First-principles data

With r²SCAN, we obtain for BaSr2In4 in Immm, orthorhombic an intraband plasma frequency of 3.57 eV, a root-mean-square Fermi velocity of 5.84 ×10⁵ m/s, a product of electrical resistivity ρ and carrier mean free path λ of 24.0 ×10⁻¹⁶ Ω m², a plasma frequency along the direction where it is lowest of 1.80 eV, a largest principal plasma frequency of 5.24 eV and a ρλ along the most favorable axis of 11.7 ×10⁻¹⁶ Ω m². Calculations on Sc2NiSi3 in Fmmm, orthorhombic with r²SCAN yield an intraband plasma frequency of 3.45 eV, a root-mean-square Fermi velocity of 4.06 ×10⁵ m/s, a product of electrical resistivity ρ and carrier mean free path λ of 17.4 ×10⁻¹⁶ Ω m², a plasma frequency along the direction where it is lowest of 3.26 eV, a largest principal plasma frequency of 3.74 eV and a ρλ along the most favorable axis of 14.8 ×10⁻¹⁶ Ω m². With r²SCAN, we obtain for V6CrSn in Pm-3, cubic an intraband plasma frequency of 2.57 eV, a root-mean-square Fermi velocity of 2.79 ×10⁵ m/s, a product of electrical resistivity ρ and carrier mean free path λ of 22.1 ×10⁻¹⁶ Ω m² and a transport spin polarization Pt of -44 %. With r²SCAN+rVV10, we obtain for NiTiTe2 in Cmce, orthorhombic an intraband plasma frequency of 1.83 eV, a root-mean-square Fermi velocity of 3.53 ×10⁵ m/s, a product of electrical resistivity ρ and carrier mean free path λ of 54.8 ×10⁻¹⁶ Ω m², a plasma frequency along the direction where it is lowest of 0.94 eV, a largest principal plasma frequency of 2.44 eV and a ρλ along the most favorable axis of 32.8 ×10⁻¹⁶ Ω m².